Simulation summary

When orthorhombic GaNb in Cmcm is calculated with PET-OMAD-S (machine-learned potential), the frequency of the lowest Γ-point optical mode (negative values denote imaginary frequencies) is 91.86 1/cm.

We ran rVV10 on orthorhombic C4FeO4 in Ibam (lattice fixed to that of RuC4O4) (remark: without LO-TO splitting) and found that its highest optical phonon frequency at Γ is 2084 1/cm.

We ran PBEsol on β-Al2TiO5 in Cmcm (+1.2% uniaxial strain along [010]) and found that its frequency of the lowest Γ-point optical mode (negative values denote imaginary frequencies) is 163.3 1/cm, its average high-frequency dielectric constant is 4.162 and its mean long-wavelength refractive index is 2.040. In experiments on unstrained Al2TiO5 (Cmcm), the refractive index is 2.025 (at 589 nm, least principal value).

We ran vdW-DF3-opt1 on cubic F6InLa in Fm-3m (-1% biaxial strain parallel to (001)) and found that its frequency of the lowest Γ-point optical mode (negative values denote imaginary frequencies) is -65.20 1/cm.

When rhombohedral As2In4PSb in R3m is calculated with MS0, the calculated bandgap is 0.0 eV.

We ran GFN1-xTB (tight binding) on orthorhombic Si5Sn in Imm2 (remark: without LO-TO splitting) and found that its highest optical phonon frequency at Γ is 478 1/cm.

When NaIrTe2 in P63/mmc is calculated with vdW-DF3-opt2 (remark: without LO-TO splitting), the highest optical phonon frequency at Γ is 179 1/cm.

We ran r2SCAN on orthorhombic Ga2IrSc in Cmcm (uniaxial [010] strain of +3%, laterally clamped) and found that its near-Fermi-level density of states (DOS, window half-width ≈ 0.2 eV) is 0.583 states/eV per atom, its energy relative to the unstrained structure is 9.401 meV per atom and its σ_uniaxial (tensile > 0) is 5.675 GPa.

When orthorhombic Pt2Ta in Cmcm ([100] axis strained uniaxially by -1.5%) is calculated with HSE06, the near-Fermi-level density of states (DOS, window half-width ≈ 0.2 eV) is 0.279 states/eV per atom, the energy relative to the unstrained structure is 4.770 meV per atom and the σ_uniaxial (tensile > 0) is -6.080 GPa.

When monoclinic AlAsIn3Sb3 in Cm is calculated with PBEsol (remark: without LO-TO splitting), the highest optical phonon frequency at Γ is 318 1/cm.

We ran HISS on trigonal Cd6SSe3Te2 in P31m and found that its directionally averaged hole effective mass (harmonic mean) is 0.349 m_0, its arithmetic mean of the Voigt and Reuss shear moduli is 17.11 GPa, its isotropic Young's modulus in the Voigt–Reuss–Hill (VRH) scheme is 46.21 GPa, its Γ-point frequency of the computational cell's topmost phonon branch is 274.4 1/cm, its ΔH_mix relative to Cd2SeTe (P3m1) and Cd2SeS (P3m1) is -3.333 meV per atom and its Poisson's ratio from the Hill-averaged bulk and shear moduli is 0.350.

We ran r2SCAN on cubic Lu2Se7Zr2 in Fd-3m and found that its electron effective mass is 0.31 m_0.

When tetragonal InIrRhTi in I-4m2 (+1% biaxial strain parallel to (001), zero out-of-plane strain) is calculated with HSE06, the calculated bandgap is 0.0 eV.

We ran mBEEF on monoclinic tin sesquioxide in P21/c (remark: doubtful: it includes the strain energy of another functional's geometry) and found that its ΔE_f is -1.6 eV per atom.

When BeZn3S4 in P-43m is calculated with HSE06, the calculated smallest direct gap is 4.036 eV.

When trigonal Ca3SSe2 in P-3m1 is calculated with PBEsol, the electron effective mass is 0.38 m_0.